| Formula | Case | Theory | Remark | Result |
|---|---|---|---|---|
| bare Cu(100) | ordered monolayer of the phosphonic acid C8H19O3P (R-PO(OH)2 → RPO3H* + ½ H2, R = octyl), 3.94 molecules per nm², 1 per cell | optB88-vdW on rev-vdW-DF2 geometries | this kind of calculation missed its lab check; such changes were mostly too negative; noisy by about 0.05 eV | work function shift ΔΦ on coating -1.39 eV |
| bare monoclinic HfO2(-111) | ordered monolayer of the carboxylic acid C13H23F3O2 (R-COOH → RCOO* + H*, R = 12,12,12-trifluorododecyl, H* on a surface anion), 4.58 molecules per nm², 2 per cell | rev-vdW-DF2 | this kind of calculation missed its lab check; such changes were mostly too negative | change in work function after coating, taken as the vacuum-level step with band bending neglected 1.25 eV |